Calculated properties

Within G0W0@ωB97X-D3(BJ)//ωB97X-D3(BJ), gaseous Ti(NHMe)(OMe)3 (name: trimethoxo(methylamido)titanium) (remark: not checked against measurements) is found to have a binding energy of occupied level 13 (counted from the highest, with levels of like energy grouped) of 15.3 eV, a binding energy of occupied level 14 (counted from the highest, with levels of like energy grouped) of 15.4 eV, a binding energy of occupied level 15 (counted from the highest, with levels of like energy grouped) of 15.9 eV, a binding energy of occupied level 16 (counted from the highest, with levels of like energy grouped) of 21.2 eV, a binding energy of occupied level 17 (counted from the highest, with levels of like energy grouped) of 21.7 eV and a binding energy of occupied level 18 (counted from the highest, with levels of like energy grouped) of 26.4 eV.
Within G0W0@ωB97X-D3(BJ)//ωB97X-D3(BJ), gaseous CrCp(CO)(NO) (name: carbonyl(cyclopentadienyl)(nitrosyl)chromium) (remark: not checked against measurements; spin-contaminated) is found to have a binding energy of occupied level 13 (counted from the highest, with levels of like energy grouped) of 14.9 eV, a binding energy of occupied level 14 (counted from the highest, with levels of like energy grouped) of 15.2 eV, a binding energy of occupied level 15 (counted from the highest, with levels of like energy grouped) of 15.5 eV, a binding energy of occupied level 16 (counted from the highest, with levels of like energy grouped) of 16.0 eV, a binding energy of occupied level 17 (counted from the highest, with levels of like energy grouped) of 16.4 eV and a binding energy of occupied level 18 (counted from the highest, with levels of like energy grouped) of 17.9 eV.